Q: What does r2SCAN+rVV10 give for Bi$_{3}$Zr (Cmcm)?
A: The ρλ along the worst axis is 27.7 ×10⁻¹⁶ Ω m².

Q: What does r2SCAN give for Ga$_{4}$YLa$_{3}$ (P4/mmm)?
A: The plasma energy is 3.37 eV, the Fermi-surface rms average of v$_{F}$ is 5.28 ×10⁵ m/s, the ρ$_{0λ}$ product is 26.8 ×10⁻¹⁶ Ω m², the plasma frequency along the direction where it is lowest is 2.63 eV, the largest principal plasma frequency is 3.69 eV and the ρλ product along the best axis is 22.6 ×10⁻¹⁶ Ω m².

Q: What does r2SCAN give for CoHf$_{2}$Ge$_{2}$ (C2/m)?
A: The ε$_{1}$ at 633 nm is 4.9 and the imaginary part of the dielectric function at 633 nm is 21.

Task: estimate the HSE06 result for Cs4MnS4 (P42/nmc).
Answer: computed band gap 0.95 eV

Q: What does r2SCAN give for Ni$_{9}$Mg$_{2}$Sr (R$\bar{3}$m)?
A: The mean Bader atomic volume of strontium is 15.3 Å³, the mean Bader atomic volume of magnesium is 5.9 Å³ and the mean Bader atomic volume of nickel is 14.9 Å³.

Q: What does r2SCAN give for In$_{3}$Ti$_{5}$ (Fmmm)?
A: The net magnetic moment μ is 0.00 μB/atom.

Q: What does r2SCAN give for TbKRb$_{2}$F$_{6}$ (P2$_{1}$/c) (remark: 4f levels left out)?
A: The computed band gap is 7.29 eV.

Q: What does r2SCAN give for Pd$_{3}$K$_{8}$H$_{8}$ (C2/m)?
A: The number of electrons in occupied 3p states per K atom is 6.0, the VBM-referenced center of mass of the occupied K 3p partial DOS is -14.76 eV, the number of electrons in occupied 4d states per Pd atom is 9.6, the VBM-referenced center of mass of the occupied Pd 4d partial DOS is -1.71 eV, the number of electrons in occupied 1s states per H atom is 1.4 and the VBM-referenced center of mass of the occupied H 1s partial DOS is -3.24 eV.

Task: estimate the r2SCAN+rVV10 result for Sr4AsBr5 (C2/m).
Answer: average volume per atom 35.4 Å^3/atom

Task: estimate the r2SCAN+rVV10 result for PdRb$_{2}$Cl$_{3}$F (Amm2).
Answer: a-axis hole effective mass 1.3 m₀ and hole effective mass along b 43 m₀

Task: estimate the r2SCAN result for PtYB$_{4}$ (I4/mmm).
Answer: ρλ along the worst axis 34.7 ×10⁻¹⁶ Ω m²

Q: What does r2SCAN with spin–orbit coupling give for SnTiNiS$_{3}$ (P2$_{1}$/m)?
A: The hole-band spin splitting is 0.00 meV, the valence-band linear Rashba/Dresselhaus spin-splitting coefficient is 0.00 eV Å, the magnitude of the conduction-band spin splitting is 0.00 meV and the spin-splitting coefficient α for conduction electrons is 0.00 eV Å.

Q: What does r2SCAN give for RuSc$_{3}$Na$_{4}$O$_{8}$ (R$\bar{3}$m)?
A: The effective mass of electrons in the (001) plane is 8.5 m₀ and the electron effective mass along the c axis is 24 m₀.

Q: What does r2SCAN give for RuB$_{4}$ (ruthenium tetraboride) (Pmmn)?
A: The plasma energy is 2.53 eV, the Fermi-surface rms average of v$_{F}$ is 6.15 ×10⁵ m/s, the ρ$_{0λ}$ product is 49.9 ×10⁻¹⁶ Ω m², the plasma frequency along the direction where it is lowest is 1.77 eV, the largest principal plasma frequency is 3.53 eV and the ρλ product along the best axis is 26.9 ×10⁻¹⁶ Ω m².

Q: What does r2SCAN+rVV10 give for CrO$_{3}$ (chromium trioxide) (C2/c)?
A: The effective mass of electrons is 13.00 m₀.

Q: What does r2SCAN shifted to the HSE06 gap give for Ag$_{5}$SrF$_{8}$ (I$\bar{4}$m2)?
A: The RI (long-wavelength limit) is 2.61, the clamped-ion dielectric permittivity ε(∞) is 6.81, the refractive index at a wavelength of 589 nm is 1.06, the Δn (long-wavelength limit) is 0.985, the birefringence Δn at 589 nm is 0.871 and the direct absorption edge (α = 1 μm⁻¹) is 1.02 eV.

Q: What does r2SCAN give for Pt$_{5}$HfP (P4/mmm)?
A: The plasma energy is 3.31 eV, the Fermi-surface rms average of v$_{F}$ is 4.34 ×10⁵ m/s, the ρ$_{0λ}$ product is 22.6 ×10⁻¹⁶ Ω m², the plasma frequency along the direction where it is lowest is 2.99 eV, the largest principal plasma frequency is 3.46 eV and the ρλ product along the best axis is 19.8 ×10⁻¹⁶ Ω m².

Task: estimate the r2SCAN result for InNa$_{5}$O$_{4}$ (Pmmn).
Answer: Pugh's ductility index (B/G) 2.30, longitudinal sound velocity v$_{L}$ 5.23 km/s, transverse acoustic velocity 2.75 km/s, Debye-averaged speed of sound 3.07 km/s, Debye temperature (Θ$_{D}$) 369 K and glass limit of κ$_{lat}$ 0.97 W/(m K)

Q: What does r2SCAN give for Ga$_{4}$Zn$_{2}$Zr$_{3}$ (C2/m)?
A: The E$_{form}$ is -0.57 eV/atom.

Q: What does r2SCAN give for CuIrCoGe (F$\bar{4}$3m)?
A: The spectral reflectance R(λ) at 450 nm is 49 %, the spectral reflectance R(λ) at 550 nm is 55 %, the spectral reflectance R(λ) at 633 nm is 53 % and the spectral reflectance R(λ) at 650 nm is 55 %.

Task: estimate the r2SCAN result for CaMg$_{2}$P$_{2}$O$_{8}$ (P$\bar{3}$).
Answer: energy offset between the first and second valence bands 0.00 eV

Task: estimate the r2SCAN result for AlZnNi$_{6}$ (P4/mmm).
Answer: μ_Al -0.03 μB

Q: What does r2SCAN+rVV10 give for SnPdS$_{4}$ (P2/m)?
A: The number of electrons in occupied 4d states per Pd atom is 8.5, the VBM-referenced center of mass of the occupied Pd 4d partial DOS is -4.19 eV, the number of electrons in occupied 5s states per Sn atom is 1.2, the VBM-referenced center of mass of the occupied Sn 5s partial DOS is -8.09 eV, the number of electrons in occupied 5p states per Sn atom is 2.0 and the number of electrons in occupied 3p states per S atom is 4.4.

Q: What does r2SCAN+rVV10 give for Bi$_{4}$MgBa$_{2}$Li$_{3}$ (P$\bar{4}$m2)?
A: The average Bader charge of Li is 0.86 e, the average Bader charge of Ba is 1.27 e, the average Bader charge of Mg is 1.48 e and the average Bader charge of Bi is -1.65 e.

Q: What does r2SCAN+rVV10 give for C$_{14}$H$_{14}$ClNO$_{5}$ (P2$_{1}$)?
A: The average Bader charge of C is 0.22 e, the average Bader charge of H is 0.10 e, the average Bader charge of O is -0.91 e, the average Bader charge of N is 0.42 e and the average Bader charge of Cl is -0.26 e.

Task: estimate the r2SCAN+U result for FeScF5 (P21/c).
Answer: largest on-site spin moment (sphere-integrated) 3.39 μB, average spin splitting in the highest 1 eV of occupied states 0.000 eV, average spin splitting in the lowest 1 eV of unoccupied states 0.004 eV and total energy of the lowest non-AM ordering minus that of the lowest AM ordering 0.0 meV per magnetic atom

Task: estimate the r2SCAN result for La2Pd3GaAs4 (P-4m2).
Answer: DOS-weighted average of E − E$_{F}$ over occupied As 4p states -3.97 eV

Q: What does r2SCAN give for Rh$_{12}$Ca$_{2}$Si$_{7}$ (P$\bar{6}$)?
A: The nearest-neighbour Rh–Si distance is 2.30 Å and the nearest-neighbour Ca–Si distance is 3.05 Å.

Q: What does r2SCAN give for Ag$_{2}$La$_{4}$N (P2$_{1}$/m)?
A: The La 5d PDOS at E$_{F}$ (states/eV/La atom) is 0.92, the La 4f PDOS at E$_{F}$ (states/eV/La atom) is 0.079, the Ag 4d PDOS at E$_{F}$ (states/eV/Ag atom) is 0.040 and the N 2p PDOS at E$_{F}$ (states/eV/N atom) is 0.076.

Task: estimate the r2SCAN result for SnIn$_{3}$Mg$_{4}$Ba$_{2}$ (P$\bar{4}$m2).
Answer: E$_{form}$ -0.40 eV/atom

Q: What does r2SCAN+rVV10 give for BiLa$_{4}$Sb$_{2}$Se (P2/m)?
A: The interband imaginary permittivity ε″ at 0.5 eV is 1.2, the interband imaginary permittivity ε″ at 0.75 eV is 0.57, the interband imaginary permittivity ε″ at 1 eV is 0.56, the interband imaginary permittivity ε″ at 1.25 eV is 2.3, the interband imaginary permittivity ε″ at 1.5 eV is 5.2 and the interband imaginary permittivity ε″ at 2 eV is 8.7.

Task: estimate the r2SCAN+rVV10 result for SnScTe$_{3}$ (P2$_{1}$/m).
Answer: nearest-neighbour Sc–Te distance 2.83 Å and nearest-neighbour Sn–Te distance 2.96 Å